Computed values

1. Ba$_6$Al$_2$TeO$_{12}$ (Fmmm): G0W0 from r²SCAN one-shot GW band gap 4.73 eV
2. RaPdSi (P213): DFT-r2SCAN calculated density 7.59 g/cc, energy above the convex hull of competing phases -90 meV atom⁻¹, E$_{coh}$ per atom 4.10 eV/atom, density of states at the Fermi energy 0.22 per eV per atom
3. FeCoPd (P4mm): DFT-r2SCAN theoretical electronic band gap 0.00 eV
4. Rb$_4$NaLi$_3$O$_4$ (Cm): DD-r²SCANH with spin-orbit coupling theoretical electronic band gap 5.31 eV
5. Ba$_2$PtH$_4$ (Pnma): r²SCAN+rVV10 calculated density 6.32 g/cc, E$_{coh}$ per atom 3.49 eV/atom
6. NiPd$_2$Te$_2$ (Ibam): DFT-r2SCAN calculated density 9.36 g/cc, energy above the convex hull of competing phases 21 meV atom⁻¹, E$_{coh}$ per atom 3.78 eV/atom, density of states at the Fermi energy 0.52 per eV per atom
7. BaTaO$_3$ (Pm-3m): r²SCAN+rVV10 volume per atom 13.6 Å3/atom
8. Nb$_4$P$_2$S$_{21}$ (C2): r²SCAN+rVV10 E$_f$ -0.66 eV/atom